Relaxed structures from a DFT study of these cases, among others:
- the reaction 1/2 O2(g) → O(surface) on a rearranged form of bare C54-TiSi2(001), after adsorbing 0.6 O per nm²
- the reaction O(g) → O(surface) on a rearranged form of bare C54-TiSi2(001), after adsorbing 0.6 O per nm²
- the reaction H2O(g) → O(surface) + H2(g) on a rearranged form of bare C54-TiSi2(001), after adsorbing 0.6 O per nm²
- the removal of one surface atom as Ti(g) on a rearranged form of bare C54-TiSi2(001), after adsorbing 0.6 O per nm²
- the removal of one surface atom as SiO(g) on a rearranged form of bare C54-TiSi2(001), after adsorbing 0.6 O per nm²
- the reaction 1/2 O2(g) → O(surface) on a rearranged form of bare C54-TiSi2(001), after adsorbing 3.8 O per nm²
- the reaction O(g) → O(surface) on a rearranged form of bare C54-TiSi2(001), after adsorbing 3.8 O per nm²
- the reaction H2O(g) → O(surface) + H2(g) on a rearranged form of bare C54-TiSi2(001), after adsorbing 3.8 O per nm²

They can include metastable forms and reference structures, such as a clean host or a free molecule. Learned potentials proposed many of the starting structures, and made any amorphous part.

The surface at one coverage (OSi64Ti32), relaxed in r2SCAN+rVV10 with the first 48 atoms held:
97
Lattice="12.5473 0 0 -1.763 12.492 0 0 0 26" pbc="T T F"
Si 4.962 0.254 2
Ti 2.242 0.781 2
Si 12.07 1.307 2
Si 9.447 1.816 2
Ti 6.727 2.342 2
Si 4.008 2.869 2
Si 1.384 3.377 2
Ti 11.212 3.904 2
Si 8.493 4.43 2
Si 5.869 4.939 2
Ti 3.15 5.465 2
Si 0.43 5.992 2
Si 10.354 6.5 2
Ti 7.634 7.027 2
Si 4.915 7.553 2
Si 2.292 8.062 2
Ti -0.428 8.588 2
Si 9.4 9.115 2
Si 6.776 9.623 2
Ti 4.057 10.15 2
Si 1.338 10.676 2
Si -1.286 11.184 2
Ti 8.542 11.711 2
Si 5.822 12.238 2
Ti 0 0 4.127
Si 9.828 0.527 4.127
Si 7.204 1.035 4.127
Ti 4.485 1.562 4.127
Si 1.765 2.088 4.127
Si 11.689 2.596 4.127
Ti 8.97 3.123 4.127
Si 6.25 3.65 4.127
Si 3.627 4.158 4.127
Ti 0.907 4.684 4.127
Si 10.735 5.211 4.127
Si 8.112 5.719 4.127
Ti 5.392 6.246 4.127
Si 2.673 6.773 4.127
Si 0.049 7.281 4.127
Ti 9.877 7.808 4.127
Si 7.158 8.334 4.127
Si 4.534 8.842 4.127
Ti 1.815 9.369 4.127
Si -0.905 9.896 4.127
Si 9.019 10.404 4.127
Ti 6.299 10.931 4.127
Si 3.58 11.457 4.127
Si 0.956 11.965 4.127
Si 8.076 2.004 6.18
Si 1.826 5.707 6.235
Ti -0.861 6.239 6.223
Si 0.873 8.353 6.238
Si 7.145 11.994 6.188
Ti 6.147 0.042 6.257
Si 3.396 0.481 6.322
Si 0.962 1.178 6.283
Ti 10.804 1.544 6.318
Si 5.507 2.621 6.296
Ti 2.796 3.102 6.334
Si 10.027 4.144 6.251
Si 4.513 5.217 6.267
Si 8.932 6.786 6.263
Si 6.335 7.292 6.288
Ti 3.615 7.808 6.251
Si 10.795 8.814 6.302
Si 5.372 9.961 6.308
Si 2.732 10.386 6.289
Si 9.755 11.429 6.295
Si 0.088 3.569 6.437
Ti 7.238 4.622 6.392
Ti 8.085 9.405 6.364
Ti -0.06 10.981 6.363
Si 12.444 0.125 8.189
Si 4.358 1.618 8.22
Si 9.345 2.915 8.192
Si 2.122 4.569 8.319
Si 4.025 6.423 8.34
Ti 1.364 7.011 8.329
Ti 7.002 1.645 8.382
Ti 4.99 4.03 8.433
Ti 9.525 5.498 8.392
Si 6.736 6.157 8.441
Si 11.282 7.504 8.384
Ti 5.758 8.648 8.443
Si 3.002 9.041 8.388
Si 0.454 9.416 8.41
Si 5.283 11.397 8.383
Ti 8.134 12.25 8.387
Si -0.439 5.028 8.475
Si 8.66 7.884 8.453
Ti 10.352 10.088 8.454
Ti 2.447 11.62 8.48
O 8.043 0.095 9.153
Si 7.483 4.056 9.205
Si 7.884 9.877 9.206
Si 0.002 11.551 9.191
Si 4.158 10.179 10.011

The surface at one coverage (O6Si64Ti32), relaxed in r2SCAN+rVV10 with the first 48 atoms held:
102
Lattice="12.5473 0 0 -1.763 12.492 0 0 0 26" pbc="T T F"
Si 4.962 0.254 2
Ti 2.242 0.781 2
Si 12.07 1.307 2
Si 9.447 1.816 2
Ti 6.727 2.342 2
Si 4.008 2.869 2
Si 1.384 3.377 2
Ti 11.212 3.904 2
Si 8.493 4.43 2
Si 5.869 4.939 2
Ti 3.15 5.465 2
Si 0.43 5.992 2
Si 10.354 6.5 2
Ti 7.634 7.027 2
Si 4.915 7.553 2
Si 2.292 8.062 2
Ti -0.428 8.588 2
Si 9.4 9.115 2
Si 6.776 9.623 2
Ti 4.057 10.15 2
Si 1.338 10.676 2
Si -1.286 11.184 2
Ti 8.542 11.711 2
Si 5.822 12.238 2
Ti 0 0 4.127
Si 9.828 0.527 4.127
Si 7.204 1.035 4.127
Ti 4.485 1.562 4.127
Si 1.765 2.088 4.127
Si 11.689 2.596 4.127
Ti 8.97 3.123 4.127
Si 6.25 3.65 4.127
Si 3.627 4.158 4.127
Ti 0.907 4.684 4.127
Si 10.735 5.211 4.127
Si 8.112 5.719 4.127
Ti 5.392 6.246 4.127
Si 2.673 6.773 4.127
Si 0.049 7.281 4.127
Ti 9.877 7.808 4.127
Si 7.158 8.334 4.127
Si 4.534 8.842 4.127
Ti 1.815 9.369 4.127
Si -0.905 9.896 4.127
Si 9.019 10.404 4.127
Ti 6.299 10.931 4.127
Si 3.58 11.457 4.127
Si 0.956 11.965 4.127
Ti 6.188 0.017 6.247
Si 3.629 0.376 6.174
Si 8.077 1.978 6.188
Si 1.807 5.694 6.246
Ti 3.633 7.794 6.226
Si 7.163 11.979 6.192
Si 0.756 1.222 6.288
Ti 10.744 1.537 6.278
Si 5.513 2.602 6.275
Si 10.013 4.134 6.26
Si 4.522 5.228 6.274
Ti -0.864 6.272 6.276
Si 8.934 6.796 6.279
Si 6.37 7.296 6.293
Si 0.899 8.366 6.256
Si 10.739 8.874 6.276
Si 5.395 9.934 6.302
Si 2.786 10.326 6.286
Ti 0.008 10.99 6.323
Si 9.821 11.493 6.312
Ti 2.803 3.033 6.368
Ti 7.207 4.642 6.363
Ti 8.084 9.405 6.384
Si 0.06 3.636 6.456
Si 2.17 0.659 8.061
Si 9.233 2.836 8.116
Si 4.375 1.649 8.261
Si 2.593 4.712 8.302
Ti 1.339 6.99 8.325
Si 11.316 7.752 8.332
Ti 6.975 1.66 8.388
Ti 5.11 4.029 8.391
Ti 9.662 5.406 8.423
Si 4.128 6.534 8.409
Si 3.021 8.966 8.426
Si 0.566 9.532 8.352
Ti 10.354 10.274 8.433
Si 5.32 11.385 8.354
Ti 2.495 11.603 8.425
Ti 8.219 12.114 8.434
O 10.468 1.643 8.523
Si 6.767 6.164 8.451
Si 8.791 7.848 8.484
Ti 5.758 8.632 8.462
Si 12.22 1.199 8.579
Si -0.075 4.018 8.838
O 8.115 0.081 9.076
Si 7.537 4.089 9.204
Si 7.894 9.768 9.219
O 1.2 5.01 9.316
O 10.13 12.201 9.252
O 11.095 4.631 9.403
O 0.132 2.503 9.481
Si 4.171 10.203 10

The surface at one coverage (O8Si64Ti32), relaxed in r2SCAN+rVV10 with the first 48 atoms held:
104
Lattice="12.5473 0 0 -1.763 12.492 0 0 0 26" pbc="T T F"
Si 4.962 0.254 2
Ti 2.242 0.781 2
Si 12.07 1.307 2
Si 9.447 1.816 2
Ti 6.727 2.342 2
Si 4.008 2.869 2
Si 1.384 3.377 2
Ti 11.212 3.904 2
Si 8.493 4.43 2
Si 5.869 4.939 2
Ti 3.15 5.465 2
Si 0.43 5.992 2
Si 10.354 6.5 2
Ti 7.634 7.027 2
Si 4.915 7.553 2
Si 2.292 8.062 2
Ti -0.428 8.588 2
Si 9.4 9.115 2
Si 6.776 9.623 2
Ti 4.057 10.15 2
Si 1.338 10.676 2
Si -1.286 11.184 2
Ti 8.542 11.711 2
Si 5.822 12.238 2
Ti 0 0 4.127
Si 9.828 0.527 4.127
Si 7.204 1.035 4.127
Ti 4.485 1.562 4.127
Si 1.765 2.088 4.127
Si 11.689 2.596 4.127
Ti 8.97 3.123 4.127
Si 6.25 3.65 4.127
Si 3.627 4.158 4.127
Ti 0.907 4.684 4.127
Si 10.735 5.211 4.127
Si 8.112 5.719 4.127
Ti 5.392 6.246 4.127
Si 2.673 6.773 4.127
Si 0.049 7.281 4.127
Ti 9.877 7.808 4.127
Si 7.158 8.334 4.127
Si 4.534 8.842 4.127
Ti 1.815 9.369 4.127
Si -0.905 9.896 4.127
Si 9.019 10.404 4.127
Ti 6.299 10.931 4.127
Si 3.58 11.457 4.127
Si 0.956 11.965 4.127
Si 8.027 1.902 6.18
Si 1.753 5.746 6.244
Ti 3.596 7.835 6.22
Si 10.762 8.883 6.237
Ti 8.102 9.32 6.199
Si 9.808 11.418 6.178
Ti 6.208 0.008 6.269
Si 3.506 0.499 6.293
Si 1.018 1.145 6.254
Si 5.454 2.581 6.298
Ti 2.798 3.113 6.332
Si 10.098 4.144 6.252
Si 4.501 5.253 6.265
Ti -0.891 6.313 6.294
Si 8.921 6.778 6.299
Si 6.314 7.314 6.263
Si 0.832 8.435 6.277
Si 5.335 9.919 6.292
Si 2.755 10.37 6.301
Ti -0.065 11.02 6.296
Ti 10.758 1.533 6.374
Ti 7.216 4.614 6.408
Si 7.211 11.98 6.424
Si 0.106 3.555 6.544
Si 8.932 3.043 8.052
O 11.318 1.161 8.225
Si 4.145 1.654 8.307
Si 2.522 4.773 8.284
Ti 1.263 7.038 8.338
Si 11.193 7.838 8.344
Ti 10.226 10.266 8.324
Si 7.484 10.393 8.281
Ti 6.797 1.76 8.437
Ti 4.969 4.029 8.395
Ti 9.621 5.468 8.443
Si 6.646 6.223 8.427
Si 4.066 6.583 8.388
Si 8.617 7.986 8.41
Si 2.946 8.969 8.43
Si 0.487 9.645 8.448
Ti 5.715 8.665 8.458
Si 5.252 11.471 8.522
Ti 2.478 11.626 8.482
Si 0.038 12.049 8.638
Si -0.094 4.067 8.91
Ti 9.627 0.537 9.162
O 8.629 11.188 9.24
Si 7.361 4.213 9.346
O 1.158 5.126 9.317
O 11.059 4.696 9.412
O 7.743 0.326 9.482
O 0.604 0.027 9.732
Si 12.094 1.27 9.671
O 0.264 2.707 9.782
Si 4.07 10.15 10.059
O 10.752 1.062 10.563

The surface at one coverage (O8Si64Ti32, net moment 0.5 μB), relaxed in r2SCAN+rVV10 with the first 48 atoms held:
104
Lattice="12.5473 0 0 -1.763 12.492 0 0 0 26" pbc="T T F"
Si 4.962 0.254 2
Ti 2.242 0.781 2
Si 12.07 1.307 2
Si 9.447 1.816 2
Ti 6.727 2.342 2
Si 4.008 2.869 2
Si 1.384 3.377 2
Ti 11.212 3.904 2
Si 8.493 4.43 2
Si 5.869 4.939 2
Ti 3.15 5.465 2
Si 0.43 5.992 2
Si 10.354 6.5 2
Ti 7.634 7.027 2
Si 4.915 7.553 2
Si 2.292 8.062 2
Ti -0.428 8.588 2
Si 9.4 9.115 2
Si 6.776 9.623 2
Ti 4.057 10.15 2
Si 1.338 10.676 2
Si -1.286 11.184 2
Ti 8.542 11.711 2
Si 5.822 12.238 2
Ti 0 0 4.127
Si 9.828 0.527 4.127
Si 7.204 1.035 4.127
Ti 4.485 1.562 4.127
Si 1.765 2.088 4.127
Si 11.689 2.596 4.127
Ti 8.97 3.123 4.127
Si 6.25 3.65 4.127
Si 3.627 4.158 4.127
Ti 0.907 4.684 4.127
Si 10.735 5.211 4.127
Si 8.112 5.719 4.127
Ti 5.392 6.246 4.127
Si 2.673 6.773 4.127
Si 0.049 7.281 4.127
Ti 9.877 7.808 4.127
Si 7.158 8.334 4.127
Si 4.534 8.842 4.127
Ti 1.815 9.369 4.127
Si -0.905 9.896 4.127
Si 9.019 10.404 4.127
Ti 6.299 10.931 4.127
Si 3.58 11.457 4.127
Si 0.956 11.965 4.127
Ti 10.737 1.575 6.218
Si 9.955 4.17 6.226
Ti 3.6 7.801 6.193
Si 5.314 9.88 6.214
Ti 4.511 12.477 6.247
Si 3.599 0.443 6.259
Si 8.068 1.961 6.285
Si 5.451 2.578 6.278
Ti 2.753 3.136 6.317
Si 4.479 5.24 6.29
Si 1.751 5.782 6.268
Ti 11.646 6.223 6.339
Si 8.898 6.797 6.261
Si 6.289 7.269 6.251
Si 0.849 8.397 6.289
Si 10.762 8.902 6.295
Ti 8.041 9.335 6.253
Si 2.754 10.355 6.339
Ti -0.057 11.019 6.276
Si 9.806 11.473 6.263
Si 7.286 11.947 6.333
Si 0.926 1.172 6.367
Si 0.088 3.557 6.379
Ti 7.216 4.602 6.414
Si 9.171 3.061 8.226
O 4.395 12.29 8.172
Si 3.472 1.702 8.282
Si 2.336 4.714 8.319
Si 0.665 9.731 8.339
Si 7.51 10.5 8.328
Ti 6.728 1.853 8.448
Ti 4.892 3.937 8.406
Ti 9.468 5.53 8.353
Si 6.559 6.189 8.428
Si 3.926 6.563 8.418
Ti 1.195 7.079 8.433
Si 11.012 7.662 8.374
Si 8.48 7.935 8.373
Ti 5.614 8.587 8.355
Si 1.052 0.048 8.515
Si 11.952 1.883 8.471
Si -0.549 4.436 8.524
Si 3.057 8.94 8.482
Ti 10.349 10.31 8.494
Ti 9.569 0.62 8.58
Ti 2.493 11.655 8.636
O 2.625 0.507 9.191
O 4.804 2.065 9.245
O 8.635 11.3 9.249
Si 7.37 4.236 9.313
O 0.928 5.037 9.274
O 6.091 10.413 9.356
Si 5.085 11.732 9.584
O 7.853 0.522 9.74
Si -0.51 8.781 10.081
O 3.679 11.486 10.294

The surface at one coverage (O12Si64Ti32), relaxed in r2SCAN+rVV10 with the first 48 atoms held:
108
Lattice="12.5473 0 0 -1.763 12.492 0 0 0 26" pbc="T T F"
Si 4.962 0.254 2
Ti 2.242 0.781 2
Si 12.07 1.307 2
Si 9.447 1.816 2
Ti 6.727 2.342 2
Si 4.008 2.869 2
Si 1.384 3.377 2
Ti 11.212 3.904 2
Si 8.493 4.43 2
Si 5.869 4.939 2
Ti 3.15 5.465 2
Si 0.43 5.992 2
Si 10.354 6.5 2
Ti 7.634 7.027 2
Si 4.915 7.553 2
Si 2.292 8.062 2
Ti -0.428 8.588 2
Si 9.4 9.115 2
Si 6.776 9.623 2
Ti 4.057 10.15 2
Si 1.338 10.676 2
Si -1.286 11.184 2
Ti 8.542 11.711 2
Si 5.822 12.238 2
Ti 0 0 4.127
Si 9.828 0.527 4.127
Si 7.204 1.035 4.127
Ti 4.485 1.562 4.127
Si 1.765 2.088 4.127
Si 11.689 2.596 4.127
Ti 8.97 3.123 4.127
Si 6.25 3.65 4.127
Si 3.627 4.158 4.127
Ti 0.907 4.684 4.127
Si 10.735 5.211 4.127
Si 8.112 5.719 4.127
Ti 5.392 6.246 4.127
Si 2.673 6.773 4.127
Si 0.049 7.281 4.127
Ti 9.877 7.808 4.127
Si 7.158 8.334 4.127
Si 4.534 8.842 4.127
Ti 1.815 9.369 4.127
Si -0.905 9.896 4.127
Si 9.019 10.404 4.127
Ti 6.299 10.931 4.127
Si 3.58 11.457 4.127
Si 0.956 11.965 4.127
Ti 2.78 3.135 6.195
Si 9.928 4.134 6.197
Si 8.977 6.725 6.226
Si 2.677 10.609 6.249
Si 9.781 11.463 6.194
Si 7.324 12.006 6.234
Si 1.06 1.138 6.283
Si 8.021 2.084 6.256
Si 5.419 2.547 6.298
Si 0.043 3.484 6.296
Ti 7.22 4.632 6.265
Si 4.527 5.179 6.267
Si 1.869 5.652 6.273
Ti -0.866 6.253 6.281
Si 6.3 7.216 6.28
Si 0.799 8.337 6.252
Si 10.765 8.842 6.306
Ti 8.065 9.329 6.303
Si 5.29 9.833 6.287
Ti 4.599 12.463 6.293
Ti 10.74 1.543 6.37
Ti 3.552 7.869 6.403
Si 3.669 0.574 6.487
Ti -0.109 11.007 6.559
Si 1.762 9.434 8.146
Si 6.585 10.71 8.122
Si -0.094 4.827 8.242
O 10.357 1.765 8.311
Ti 9.551 5.367 8.296
Si 6.947 5.99 8.349
Si 3.863 6.215 8.338
Ti 10.033 10.218 8.286
Ti 8.547 0.687 8.439
Si 7.517 3.097 8.415
Si 2.243 4.376 8.418
Ti 1.311 6.947 8.371
Si 11.196 7.722 8.427
Si 8.717 7.813 8.358
Ti 5.02 3.924 8.504
Ti 5.892 8.352 8.479
Ti 4.013 10.665 8.517
Si 5.684 0.94 8.601
Ti 2.798 1.805 8.606
O -0.688 11.017 8.612
O 4.589 2.057 9.271
O 11.242 4.25 9.297
Si 3.419 8.26 9.371
Si 10.379 2.874 9.499
O 8.889 3.609 9.462
O 3.75 12.146 9.625
O 9.864 12.098 9.636
O 1.489 0.972 9.668
Si -1.01 12.066 9.817
Si 5.442 6.121 10.099
O 9.104 0.23 10.228
Si 10.607 0.393 10.728
O 10.898 2.025 10.776
O -0.854 11.467 11.33
O 9.325 12.255 12.146
Si 10.711 11.487 12.676

The surface at one coverage (O12Si64Ti32), relaxed in r2SCAN+rVV10 with the first 48 atoms held:
108
Lattice="12.5473 0 0 -1.763 12.492 0 0 0 26" pbc="T T F"
Si 4.962 0.254 2
Ti 2.242 0.781 2
Si 12.07 1.307 2
Si 9.447 1.816 2
Ti 6.727 2.342 2
Si 4.008 2.869 2
Si 1.384 3.377 2
Ti 11.212 3.904 2
Si 8.493 4.43 2
Si 5.869 4.939 2
Ti 3.15 5.465 2
Si 0.43 5.992 2
Si 10.354 6.5 2
Ti 7.634 7.027 2
Si 4.915 7.553 2
Si 2.292 8.062 2
Ti -0.428 8.588 2
Si 9.4 9.115 2
Si 6.776 9.623 2
Ti 4.057 10.15 2
Si 1.338 10.676 2
Si -1.286 11.184 2
Ti 8.542 11.711 2
Si 5.822 12.238 2
Ti 0 0 4.127
Si 9.828 0.527 4.127
Si 7.204 1.035 4.127
Ti 4.485 1.562 4.127
Si 1.765 2.088 4.127
Si 11.689 2.596 4.127
Ti 8.97 3.123 4.127
Si 6.25 3.65 4.127
Si 3.627 4.158 4.127
Ti 0.907 4.684 4.127
Si 10.735 5.211 4.127
Si 8.112 5.719 4.127
Ti 5.392 6.246 4.127
Si 2.673 6.773 4.127
Si 0.049 7.281 4.127
Ti 9.877 7.808 4.127
Si 7.158 8.334 4.127
Si 4.534 8.842 4.127
Ti 1.815 9.369 4.127
Si -0.905 9.896 4.127
Si 9.019 10.404 4.127
Ti 6.299 10.931 4.127
Si 3.58 11.457 4.127
Si 0.956 11.965 4.127
Si 8.055 1.948 6.187
Si 6.309 7.269 6.241
Ti 3.591 7.802 6.193
Si 5.315 9.882 6.221
Si 9.787 11.407 6.24
Si 3.661 0.453 6.264
Si 1.056 1.153 6.304
Si 5.437 2.567 6.266
Ti 2.785 3.135 6.318
Si 10.046 4.105 6.271
Si 4.514 5.245 6.283
Si 1.704 5.821 6.258
Ti 11.638 6.29 6.263
Si 8.889 6.774 6.284
Si 0.825 8.464 6.316
Si 10.746 8.901 6.272
Ti 8.038 9.328 6.263
Si 2.764 10.364 6.293
Ti -0.053 11.031 6.292
Ti 4.508 12.473 6.252
Ti 10.802 1.515 6.404
Ti 7.219 4.612 6.394
Si 7.274 12.02 6.375
Si 0.078 3.571 6.514
Si 8.919 2.994 8.14
O 4.622 12.35 8.231
O 11.244 1.214 8.326
Si 3.419 1.664 8.289
Si 2.537 4.863 8.264
Si 11.108 7.653 8.302
Ti 5.671 8.613 8.347
Si 7.483 10.597 8.285
Ti 6.659 1.866 8.41
Ti 4.898 3.906 8.4
Ti 9.574 5.435 8.44
Si 6.578 6.199 8.412
Ti 1.237 7.138 8.445
Si 8.588 7.948 8.391
Si 3.073 8.999 8.422
Si 4.032 6.654 8.472
Si 0.69 9.89 8.502
Ti 10.282 10.19 8.478
Ti 2.633 11.647 8.486
Si 0.084 12.305 8.528
Si -0.075 4.114 8.894
O 4.785 2.04 9.242
O 1.186 5.149 9.318
O 8.628 11.266 9.301
Si 7.34 4.242 9.359
O 11.07 4.724 9.395
O 6.116 10.4 9.37
Ti 9.659 0.637 9.488
O 0.648 0.054 9.691
Si 12.161 1.315 9.69
Si 5.107 11.699 9.686
O 0.318 2.755 9.756
O 7.882 0.407 10.141
Si -0.515 8.739 10.085
O 3.665 11.435 10.272
O 10.92 1.119 10.731

The surface at one coverage (O18Si64Ti32, net moment 0.7 μB), relaxed in r2SCAN+rVV10 with the first 48 atoms held:
114
Lattice="12.5473 0 0 -1.763 12.492 0 0 0 26" pbc="T T F"
Si 4.962 0.254 2
Ti 2.242 0.781 2
Si 12.07 1.307 2
Si 9.447 1.816 2
Ti 6.727 2.342 2
Si 4.008 2.869 2
Si 1.384 3.377 2
Ti 11.212 3.904 2
Si 8.493 4.43 2
Si 5.869 4.939 2
Ti 3.15 5.465 2
Si 0.43 5.992 2
Si 10.354 6.5 2
Ti 7.634 7.027 2
Si 4.915 7.553 2
Si 2.292 8.062 2
Ti -0.428 8.588 2
Si 9.4 9.115 2
Si 6.776 9.623 2
Ti 4.057 10.15 2
Si 1.338 10.676 2
Si -1.286 11.184 2
Ti 8.542 11.711 2
Si 5.822 12.238 2
Ti 0 0 4.127
Si 9.828 0.527 4.127
Si 7.204 1.035 4.127
Ti 4.485 1.562 4.127
Si 1.765 2.088 4.127
Si 11.689 2.596 4.127
Ti 8.97 3.123 4.127
Si 6.25 3.65 4.127
Si 3.627 4.158 4.127
Ti 0.907 4.684 4.127
Si 10.735 5.211 4.127
Si 8.112 5.719 4.127
Ti 5.392 6.246 4.127
Si 2.673 6.773 4.127
Si 0.049 7.281 4.127
Ti 9.877 7.808 4.127
Si 7.158 8.334 4.127
Si 4.534 8.842 4.127
Ti 1.815 9.369 4.127
Si -0.905 9.896 4.127
Si 9.019 10.404 4.127
Ti 6.299 10.931 4.127
Si 3.58 11.457 4.127
Si 0.956 11.965 4.127
Si 9.609 4.39 6.124
Ti 6.319 0.031 6.21
Si 0.922 1.018 6.249
Si 5.433 2.586 6.211
Si 0.127 3.652 6.221
Si 4.326 5.194 6.182
Si 6.372 7.367 6.192
Si 10.812 8.824 6.222
Si 3.549 0.434 6.331
Ti 10.745 1.627 6.298
Si 8.174 1.94 6.293
Ti 2.732 3.05 6.28
Ti 11.631 6.237 6.287
Si 8.891 6.745 6.336
Si 1.021 8.316 6.348
Ti 8.128 9.367 6.263
Si 5.367 10.022 6.297
Si 9.837 11.489 6.28
Ti 7.028 4.782 6.377
Si 1.776 5.84 6.391
Si 2.711 10.423 6.383
Ti -0.028 10.966 6.367
Si 7.191 11.975 6.379
Ti 3.695 7.769 6.45
Si 10.981 3.933 7.887
Ti 4.987 3.86 8.239
Si 10.926 0.151 8.344
Si 6.717 1.786 8.275
Ti 0.383 2.325 8.34
Si 2.238 4.436 8.273
Si -0.081 7.608 8.298
Ti 10.399 10.042 8.296
Si 4.972 0.07 8.427
Si 3.419 1.801 8.394
O 6.602 5.025 8.398
Si 8.826 8.021 8.432
Ti 5.867 8.712 8.358
O 4.211 7.486 8.525
O -0.302 11.221 8.47
Si 9.214 2.06 8.596
Si 7.89 10.555 8.597
Ti 5.592 11.601 8.611
Si 10.458 6.175 8.687
Si 2.918 10.233 8.772
O 7.374 7.458 9.249
O 4.559 9.998 9.216
O 2.056 1.319 9.34
O 3.523 5.037 9.251
O -0.655 8.87 9.259
O 1.111 4.018 9.446
O 0.986 6.894 9.417
O 12.263 0.544 9.47
Si -0.516 12.414 9.58
Si 6.945 5.919 9.716
Si 4.064 6.499 9.799
Ti 9.578 4.267 10.078
Ti 0.628 9.999 10.089
Ti -0.186 5.122 10.369
O 5.514 6.184 10.462
O 8.016 5.158 10.624
O -0.036 11.582 10.875
O 3.091 7.025 10.969
Si 1.487 7.254 10.97
O 11.05 4.189 11.159
O 1.161 8.786 11.345
O 0.635 6.112 11.725

The surface at one coverage (O18Si64Ti32, net moment 0.8 μB), relaxed in r2SCAN+rVV10 with the first 48 atoms held:
114
Lattice="12.5473 0 0 -1.763 12.492 0 0 0 26" pbc="T T F"
Si 4.962 0.254 2
Ti 2.242 0.781 2
Si 12.07 1.307 2
Si 9.447 1.816 2
Ti 6.727 2.342 2
Si 4.008 2.869 2
Si 1.384 3.377 2
Ti 11.212 3.904 2
Si 8.493 4.43 2
Si 5.869 4.939 2
Ti 3.15 5.465 2
Si 0.43 5.992 2
Si 10.354 6.5 2
Ti 7.634 7.027 2
Si 4.915 7.553 2
Si 2.292 8.062 2
Ti -0.428 8.588 2
Si 9.4 9.115 2
Si 6.776 9.623 2
Ti 4.057 10.15 2
Si 1.338 10.676 2
Si -1.286 11.184 2
Ti 8.542 11.711 2
Si 5.822 12.238 2
Ti 0 0 4.127
Si 9.828 0.527 4.127
Si 7.204 1.035 4.127
Ti 4.485 1.562 4.127
Si 1.765 2.088 4.127
Si 11.689 2.596 4.127
Ti 8.97 3.123 4.127
Si 6.25 3.65 4.127
Si 3.627 4.158 4.127
Ti 0.907 4.684 4.127
Si 10.735 5.211 4.127
Si 8.112 5.719 4.127
Ti 5.392 6.246 4.127
Si 2.673 6.773 4.127
Si 0.049 7.281 4.127
Ti 9.877 7.808 4.127
Si 7.158 8.334 4.127
Si 4.534 8.842 4.127
Ti 1.815 9.369 4.127
Si -0.905 9.896 4.127
Si 9.019 10.404 4.127
Ti 6.299 10.931 4.127
Si 3.58 11.457 4.127
Si 0.956 11.965 4.127
Si 9.609 4.391 6.125
Ti 6.319 0.031 6.21
Si 0.922 1.019 6.248
Si 5.433 2.586 6.212
Si 0.127 3.651 6.223
Si 4.326 5.193 6.181
Si 6.372 7.367 6.192
Si 10.812 8.825 6.221
Si 3.549 0.434 6.331
Ti 10.745 1.626 6.298
Si 8.174 1.94 6.293
Ti 2.732 3.05 6.281
Ti 11.63 6.237 6.288
Si 8.89 6.746 6.336
Si 1.021 8.315 6.348
Ti 8.129 9.366 6.264
Si 5.367 10.022 6.297
Si 9.838 11.49 6.28
Ti 7.028 4.782 6.377
Si 1.776 5.84 6.391
Ti 3.696 7.768 6.45
Si 2.711 10.423 6.384
Ti -0.028 10.966 6.367
Si 7.192 11.975 6.379
Si 10.981 3.932 7.887
Ti 4.986 3.86 8.239
Si 10.925 0.15 8.346
Si 6.717 1.786 8.275
Ti 0.386 2.325 8.343
Si 2.238 4.438 8.273
Si -0.08 7.608 8.3
Ti 10.4 10.043 8.296
Si 4.972 0.071 8.426
Si 3.42 1.8 8.394
O 6.602 5.026 8.398
Si 8.828 8.021 8.432
Ti 5.868 8.712 8.357
O 4.21 7.487 8.525
O -0.301 11.221 8.47
Si 9.214 2.059 8.596
Si 7.89 10.554 8.597
Ti 5.593 11.602 8.611
Si 10.46 6.177 8.686
Si 2.919 10.234 8.773
O 7.375 7.458 9.247
O 4.56 9.999 9.215
O 2.058 1.317 9.342
O 3.524 5.038 9.252
O -0.655 8.871 9.26
O 1.111 4.021 9.447
O 0.989 6.897 9.418
O 12.263 0.543 9.471
Si -0.516 12.414 9.581
Si 6.946 5.92 9.716
Si 4.065 6.5 9.8
Ti 9.58 4.267 10.076
Ti 0.629 9.999 10.09
Ti -0.185 5.125 10.371
O 5.515 6.186 10.462
O 8.018 5.158 10.622
O -0.038 11.58 10.875
O 3.094 7.027 10.971
Si 1.489 7.255 10.971
O 11.052 4.189 11.158
O 1.163 8.788 11.345
O 0.636 6.115 11.726
